Simulation summary

When HgMn$_3$Se$_3$Te (P3m1, No. 156) (FM state) is calculated with DFT (PBEsol), the theoretical bandgap energy is 0.0 eV.
When Cs$_2$HgRb$_2$Sb$_2$ (R$\bar{3}$m, No. 166) is calculated with DFT (r2SCAN), the theoretical bandgap energy is 1.0 eV.
We ran optPBE-vdW on Fe$_4$Ga$_3$Mg (R$\bar{3}$m, No. 166) (at p = 8 GPa) and found that its theoretical bandgap energy is 0.0 eV.
When AgBiFLa (P4/nmm, No. 129) is calculated with DFT (PBEsol), the theoretical bandgap energy is 0.0 eV.
We ran hybrid DFT (HSE06) on Ca4SnTe5 (I4/mmm) (at 1.5 GPa) and found that its theoretical bandgap energy is 0.9 eV.
When AgGdS$_2$ (I4$_1$md, No. 109) is calculated with HSEsol, the theoretical bandgap energy is 1.8 eV.
When NbS$_5$W (P2$_1$/m, No. 11) is calculated with r2SCAN+rVV10, the theoretical bandgap energy is 0.0 eV.
When PdNiPtSi2 (Pmc21) (+1.2% biaxial strain in the (100) plane) is calculated with hybrid DFT (HSE06), the theoretical bandgap energy is 0.0 eV.